r²SCAN gives a Zn atom (bonded to 5 O; 3.46 Å from the defect) at an O vacancy (charge +2; the missing O was bonded to 1 In and 2 Zn; nearest metals In at 2.2 Å, Zn at 2.4 Å, Zn at 2.5 Å, Ga at 2.7 Å and Ga at 2.8 Å) in glassy InGaZnO$_4$ (remark: such values missed their lab check; a learned potential made the glass) a quadrupole coupling C_Q of ⁶⁷Zn of 24.7 MHz and a field-gradient asymmetry η of 0.88.